{"compound": "slab of Si(110) whose top-layer atoms are each capped with one H", "system": "etch step (*Si)SiF3 + H2O(g) → *SiH + SiF3(OH)(g) (H2O breaking the last Si-Si back bond; once the site has reacted with 2 HF), cell area 1.25 nm²", "method": "r²SCAN+rVV10", "remark": "may include the relief of strain in an etched pit", "equilibrium length of the product's new Si-H bond [Å]": 1.49}